## nitrogen vacancy in an O-rich TiN(001)/a-Al2O3/TiN(001) stack (5.2 additional O per nm²), at interface 1, in the electrode monolayer next to the oxide, with 5 Ti–defect bonds, 8.6×10¹³ cm⁻²
r2SCAN results
remark: one site in one model; the defect moves or rebonds away from this site; includes another atom's leaving its site
minimum Ti–Ti separation across the vacancy: 3.06 Å

## C vacancy in a stack of monoclinic HfO2(001) between Ti3AlC(001) electrodes, electrode site coordinated to 6 Ti, 2.0 Å in from interface 1, density per area 7.5×10¹³ cm⁻²
r2SCAN results
remark: one site in one model
minimum Ti–Ti separation across the vacancy: 2.65 Å